{"formula": "Cd2Sn2AsP3", "sg": "C2", "xc": "AMSET without the carriers' screening of phonons (r2SCAN's bands fitted to HSE06's, with spin-orbit coupling)", "AMSET-calculated hole mobility μh at room temperature [cm²/Vs]": 265, "peak thermoelectric power factor (PF) for holes calculated with AMSET at room temperature [μW/(cm K²)]": 17.2, "Seebeck coefficient calculated with AMSET at room temperature and a hole concentration of 10¹⁹ cm⁻³ [uV/K]": 237, "peak p-type ZT at room temperature with an assumed lattice thermal conductivity": 0.30, "hole drift mobility along the second-best axis at room temperature from AMSET [cm²/Vs]": 224, "inverse hole lifetime due to polar phonons in the impurity-free crystal at room temperature [per ps]": 15.5}
{"formula": "chalcopyrite ZnGeP2", "sg": "I-42d", "case": "temperature: 300, bands: hse06, carriers: holes, doping: 19", "experimental value": "hole mobility = 20 cm²/(V s) (1e+11 carriers per cm³, 298 K)", "xc": "AMSET (r2SCAN's bands fitted to HSE06's, with spin-orbit coupling)", "AMSET-calculated hole mobility μh at room temperature [cm²/Vs]": 433, "hole drift mobility along the second-best axis at room temperature from AMSET [cm²/Vs]": 394, "ratio of POP to total scattering rate for holes in the pristine crystal at room temperature [%]": 87, "inverse hole lifetime due to polar phonons in the impurity-free crystal at room temperature [per ps]": 8.4, "AMSET-calculated mobility at room temperature for a hole concentration of 10¹⁹ cm⁻³ [cm²/Vs]": 143, "σ (p = 10¹⁹ cm⁻³, 300 K, AMSET) [S/cm]": 230}
{"formula": "CaCu2O4", "sg": "I41/a", "case": "temperature: 300, carriers: holes, doping: 19", "xc": "AMSET, without screening, in r2SCAN+U with spin-orbit coupling", "AMSET-calculated hole mobility μh at room temperature [cm²/Vs]": 4, "Seebeck coefficient calculated with AMSET at room temperature and a hole concentration of 10¹⁹ cm⁻³ [uV/K]": 577, "peak thermoelectric power factor (PF) for holes calculated with AMSET at room temperature [μW/(cm K²)]": 7.8}
{"formula": "zinc-blende cadmium sulfide", "case": "temperature: 300, bands: hse06, carriers: holes, doping: 19", "experimental value": "CdS (P63mc): hole mobility = 0.005 m²/(V s) (300 K, pure)", "xc": "AMSET without the carriers' screening of phonons (r2SCAN's bands fitted to HSE06's, with spin-orbit coupling)", "AMSET-calculated hole mobility μh at room temperature [cm²/Vs]": 19, "hole drift mobility along the second-best axis at room temperature from AMSET [cm²/Vs]": 19, "ratio of POP to total scattering rate for holes in the pristine crystal at room temperature [%]": 85, "inverse hole lifetime due to polar phonons in the impurity-free crystal at room temperature [per ps]": 89.0, "AMSET-calculated mobility at room temperature for a hole concentration of 10¹⁹ cm⁻³ [cm²/Vs]": 13, "σ (p = 10¹⁹ cm⁻³, 300 K, AMSET) [S/cm]": 21}